Simulation summary

Crystal & Case & Functional & Remark & Result \\
\hline
gaseous CHClBr & name: bromochloromethyl radical & r2SCAN-D4//ωB97X-D3(BJ) & not checked against measurements & vertical ionization energy 8.47 eV; vertical electron affinity 0.25 eV; adiabatic electron affinity 1.38 eV; anion vertical detachment energy 2.37 eV \\
gaseous BeI & name: beryllium monoiodide & r2SCAN-D4//ωB97X-D3(BJ) & not checked against measurements & vertical ionization energy 8.42 eV; adiabatic ionization energy 8.36 eV; vertical electron affinity 0.93 eV; adiabatic electron affinity 1.18 eV; anion vertical detachment energy 1.44 eV \\
gaseous GeFCl2 & name: dichlorofluorogermyl radical & PBE0-D3(BJ)//ωB97X-D3(BJ) & not checked against measurements & vertical ionization energy 10.10 eV; adiabatic ionization energy 8.93 eV; vertical electron affinity 2.83 eV; adiabatic electron affinity 3.72 eV; anion vertical detachment energy 4.35 eV \\
gaseous RhMeF2 & name: difluoro(methyl)rhodium & B2GP-PLYP-D3(BJ)//ωB97X-D3(BJ) & not checked against measurements & vertical ionization energy 10.14 eV; adiabatic ionization energy 9.92 eV; vertical electron affinity 2.51 eV; adiabatic electron affinity 2.77 eV; anion vertical detachment energy 3.04 eV \\
gaseous TiCl3(acac) & name: (acetylacetonato)trichlorotitanium & B2GP-PLYP-D3(BJ)//ωB97X-D3(BJ) & not checked against measurements & vertical ionization energy 9.63 eV; adiabatic ionization energy 9.04 eV; vertical electron affinity 1.59 eV; adiabatic electron affinity 2.13 eV; anion vertical detachment energy 2.59 eV \\
gaseous SiH3(NsBu2) & name: (di-sec-butylamino)silane (DSBAS) & r2SCAN-D4//ωB97X-D3(BJ) & not checked against measurements & vertical ionization energy 7.64 eV; adiabatic ionization energy 7.30 eV \\
gaseous SiH2Et & name: ethyldihydridosilicon & B2GP-PLYP-D3(BJ)//ωB97X-D3(BJ) & not checked against measurements & vertical ionization energy 8.00 eV; adiabatic ionization energy 7.06 eV; vertical electron affinity 0.56 eV; anion vertical detachment energy 1.57 eV \\
gaseous NbMe2 & name: dimethylniobium & B2GP-PLYP-D3(BJ)//ωB97X-D3(BJ) & not checked against measurements & vertical ionization energy 6.84 eV; adiabatic ionization energy 6.59 eV \\